[r2SCAN+rVV10] Rb2GeBr2Cl2 (No. 42): density = 3.40 g/cc, formation energy with respect to competing phases = 10 meV atom⁻¹, cohesive energy Ec = 3.20 eV/atom
[r2SCAN+rVV10] sodium tetrafluoroaluminate (NaAlF4) (No. 63): density = 2.99 g/cc, formation energy with respect to competing phases = 7 meV atom⁻¹, cohesive energy Ec = 5.04 eV/atom
[r2SCAN meta-GGA] KTaO3 (Pm-3m): density = 7.01 g/cc, cohesive energy Ec = 6.39 eV/atom; vs measured: density = 7.022 g/cm³ (cubic perovskite, calculated from crystal structure)
[r2SCAN meta-GGA] ThOsP (No. 129): density = 12.62 g/cc, cohesive energy Ec = 6.61 eV/atom, D(EF) = 0.39 per eV per atom
[r2SCAN+rVV10] RbCrSnSe4 (No. 6): density = 4.70 g/cc, formation energy with respect to competing phases = -1 meV atom⁻¹, cohesive energy Ec = 3.57 eV/atom
[DFT (PBEsol)] MgCu2Al (No. 225): density = 5.40 g/cc, D(EF) = 0.24 per eV per atom
[r2SCAN meta-GGA] Ag6S5 (No. 1): density = 4.58 g/cc, cohesive energy Ec = 2.88 eV/atom
[r2SCAN meta-GGA] YMgAg (No. 189): density = 5.21 g/cc, formation energy with respect to competing phases = -23 meV atom⁻¹, cohesive energy Ec = 3.19 eV/atom, D(EF) = 0.80 per eV per atom
[r2SCAN meta-GGA] RbLiTeS3O12 (No. 173): density = 3.13 g/cc, cohesive energy Ec = 4.15 eV/atom
[DFT (PBEsol)] LiSr2RhH6 (No. 225): density = 4.39 g/cc, D(EF) = 0.30 per eV per atom
[r2SCAN meta-GGA] Y3InH4 (No. 123): density = 5.22 g/cc, formation energy with respect to competing phases = -3 meV atom⁻¹, cohesive energy Ec = 3.80 eV/atom, D(EF) = 0.25 per eV per atom
[r2SCAN+rVV10] KUO2(BO3) (P1), no spin: density = 5.02 g/cc, cohesive energy Ec = 6.35 eV/atom
[r2SCAN meta-GGA] Nd2Os3B5 (No. 5): density = 10.85 g/cc, formation energy with respect to competing phases = 244 meV atom⁻¹, D(EF) = 0.38 per eV per atom
[r2SCAN meta-GGA] Ni2ZrAl (No. 194), non-spin-polarized: density = 6.76 g/cc, cohesive energy Ec = 5.29 eV/atom, D(EF) = 0.72 per eV per atom
[r2SCAN meta-GGA] Li2In (No. 63): density = 3.84 g/cc, formation energy with respect to competing phases = -11 meV atom⁻¹, cohesive energy Ec = 2.21 eV/atom, D(EF) = 0.24 per eV per atom
[r2SCAN+rVV10] BaSnBr3F (P21/m): density = 4.52 g/cc, cohesive energy Ec = 3.92 eV/atom